We ran MS0 on AuGeP<sub>2</sub> (#122) and found that its density of electronic states g(E) within roughly 0.4 eV on either side of the Fermi level is 0.420 states/eV per atom. When Zn substituting for Ni in MgLaNi2Si2 (C2/m) (1 in 8) is calculated with HSE06 hybrid DFT, the density of electronic states g(E) within roughly 0.4 eV on either side of the Fermi level is 0.428 states/eV per atom. When neutral Ag on the In site in Ca<sub>2</sub>AgIn (#225) (32-atom simulation cell) is calculated with DFT (PBEsol), the density of electronic states g(E) within roughly 0.4 eV on either side of the Fermi level is 0.624 states/eV per atom. When Mg5Rh6Bi (C2/m) is calculated with r2SCAN meta-GGA, the density of electronic states g(E) within roughly 0.4 eV on either side of the Fermi level is 0.345 states/eV per atom. We ran DFT-LDA on Lu replacing In in CuAl2-type AgIn<sub>2</sub> (on 1 of 16 sublattice sites) and found that its density of electronic states g(E) within roughly 0.4 eV on either side of the Fermi level is 0.398 states/eV per atom. When neutral In on the Au site in Au<sub>2</sub>Cu<sub>3</sub>InSn<sub>6</sub> (#148) (24-atom simulation cell) is calculated with rev-vdW-DF2, the density of electronic states g(E) within roughly 0.4 eV on either side of the Fermi level is 0.390 states/eV per atom. When Zn substituting for Au (next to 9 Au and 3 Cu) in Au5Cu (P-62m) (1 in 30) is calculated with HSE06 hybrid DFT (remark: doubtful: the average over energy may be far from the value at the Fermi level itself, and can even change the other way), the density of electronic states g(E) within roughly 0.4 eV on either side of the Fermi level is 0.259 states/eV per atom. We ran r2SCAN-L on Co<sub>4</sub>Pt<sub>5</sub>Cu (#123) and found that its density of electronic states g(E) within roughly 0.4 eV on either side of the Fermi level is 0.925 states/eV per atom, its electron spin polarization in an energy window around E<sub>F</sub> is -55.12 % and its maximum local spin moment is 1.977 Bohr magnetons. When MoCo<sub>4</sub>Pt (#216) is calculated with WC (remark: doubtful), the density of electronic states g(E) within roughly 0.4 eV on either side of the Fermi level is 1.481 states/eV per atom, the electron spin polarization in an energy window around E<sub>F</sub> is -46.79 % and the maximum local spin moment is 1.212 Bohr magnetons. We ran DFT (PBEsol) on PdAu7Ag4 (P-1) and found that its density of electronic states g(E) within roughly 0.4 eV on either side of the Fermi level is 0.280 states/eV per atom. When Mg<sub>2</sub>AlNb<sub>6</sub>C<sub>3</sub> (#8) is calculated with DFT-LDA, the density of electronic states g(E) within roughly 0.4 eV on either side of the Fermi level is 0.479 states/eV per atom. When Ni<sub>8</sub>Ge (#139) is calculated with BEEF-vdW, the density of electronic states g(E) within roughly 0.4 eV on either side of the Fermi level is 1.370 states/eV per atom and the maximum local spin moment is 0.372 Bohr magnetons. When a neutral Te vacancy (next to 3 Sb) in ScSbSeTe<sub>2</sub> (#12) (30-atom simulation cell) is calculated with r2SCAN-L, the density of electronic states g(E) within roughly 0.4 eV on either side of the Fermi level is 0.222 states/eV per atom. We ran mBEEF on Pt replacing Ag in Au<sub>2</sub>Ag (#139) (on 1 of 9 sublattice sites) (remark: doubtful) and found that its density of electronic states g(E) within roughly 0.4 eV on either side of the Fermi level is 0.242 states/eV per atom. We ran HSE06 hybrid DFT on Pb replacing Bi in Ca<sub>2</sub>BiAs (#123) (on 1 of 8 sublattice sites) and found that its density of electronic states g(E) within roughly 0.4 eV on either side of the Fermi level is 0.334 states/eV per atom. We ran r2SCAN meta-GGA on Co substituting for Ni (next to 8 Ni and 4 Ti) in TiNi6Ge (P4/mmm) (1 in 24) and found that its density of electronic states g(E) within roughly 0.4 eV on either side of the Fermi level is 0.657 states/eV per atom. We ran HISS on RuIr<sub>3</sub>Si<sub>2</sub> (#26) and found that its density of electronic states g(E) within roughly 0.4 eV on either side of the Fermi level is 0.284 states/eV per atom. When S replacing P in LaTiPO (#129) (on 1 of 8 sublattice sites) is calculated with HSEsol, the density of electronic states g(E) within roughly 0.4 eV on either side of the Fermi level is 0.304 states/eV per atom. We ran r2SCAN-L on As replacing Ir in A15 Nb<sub>3</sub>Ir (on 1 of 8 sublattice sites) and found that its density of electronic states g(E) within roughly 0.4 eV on either side of the Fermi level is 0.763 states/eV per atom. When a neutral Si interstitial in La<sub>2</sub>Ni<sub>3</sub>ZnSi<sub>4</sub> (#115) (30-atom simulation cell) is calculated with HSE06 hybrid DFT, the density of electronic states g(E) within roughly 0.4 eV on either side of the Fermi level is 0.261 states/eV per atom. We ran r2SCAN+rVV10+SOC on delta-WN and found that its density of electronic states g(E) within roughly 0.4 eV on either side of the Fermi level is 0.514 states/eV per atom. When TaNbCo<sub>3</sub>Al<sub>3</sub> (#99) is calculated with SOGGA, the density of electronic states g(E) within roughly 0.4 eV on either side of the Fermi level is 0.901 states/eV per atom, the electron spin polarization in an energy window around E<sub>F</sub> is 0.91 % and the maximum local spin moment is 0.388 Bohr magnetons. When neutral vanadium on the Nb site (site 1 of 2) in TiNb<sub>2</sub>V<sub>3</sub>N<sub>6</sub> (#1) (36-atom simulation cell) is calculated with DFT (PBEsol), the density of electronic states g(E) within roughly 0.4 eV on either side of the Fermi level is 0.592 states/eV per atom. When Ag replacing Tl (site 2 of 2) in AuTlSb (#33) (on 1 of 8 sublattice sites) is calculated with HSE06 hybrid DFT, the density of electronic states g(E) within roughly 0.4 eV on either side of the Fermi level is 0.262 states/eV per atom. When Ti<sub>17</sub>PbO<sub>18</sub> (#160) is calculated with GFN1-xTB (tight binding), the density of electronic states g(E) within roughly 0.4 eV on either side of the Fermi level is 1.564 states/eV per atom. When As substituting for Ge (5-fold site) in Ba2MgAu4Ge3 (C222) (1 in 9) is calculated with HSE06 hybrid DFT, the density of electronic states g(E) within roughly 0.4 eV on either side of the Fermi level is 0.330 states/eV per atom. When Fe15Pd (Pm-3m) is calculated with DFT-LDA, the density of electronic states g(E) within roughly 0.4 eV on either side of the Fermi level is 1.084 states/eV per atom, the electron spin polarization in an energy window around E<sub>F</sub> is 11.11 % and the maximum local spin moment is 2.187 Bohr magnetons. When Bi substituting for Sn in Zr6AuSn (Pm-3) (1 in 4) is calculated with HSE12, the density of electronic states g(E) within roughly 0.4 eV on either side of the Fermi level is 0.522 states/eV per atom. We ran r2SCAN meta-GGA on a neutral Sr vacancy in SrPt4Ge2 (P42/mnm) (28-atom cell) and found that its density of electronic states g(E) within roughly 0.4 eV on either side of the Fermi level is 0.367 states/eV per atom. When a neutral Y vacancy (next to 4 Se and 2 Si) in Y<sub>2</sub>SiSe (#123) (32-atom simulation cell) is calculated with r2SCAN meta-GGA, the density of electronic states g(E) within roughly 0.4 eV on either side of the Fermi level is 0.328 states/eV per atom. We ran DFT-LDA on Mg<sub>2</sub>CoAl<sub>3</sub> (#194) and found that its density of electronic states g(E) within roughly 0.4 eV on either side of the Fermi level is 0.504 states/eV per atom. We ran DFT (PBEsol) on Zr<sub>3</sub>Nb<sub>2</sub>Sn<sub>3</sub> (#193) and found that its density of electronic states g(E) within roughly 0.4 eV on either side of the Fermi level is 0.706 states/eV per atom.